Simulation summary

According to HSE06, Mg substituting for Hf complexed with Ta substituting for Hf (Mg_{Hf}–Ta_{Hf}) in baddeleyite-type HfO2 has a defect magnetic moment μ in the q = -1 state of 0 Bohr magnetons, a defect magnetic moment μ in the q = -2 state of 1 Bohr magnetons and a defect magnetic moment μ in the q = -3 state of 2 Bohr magnetons.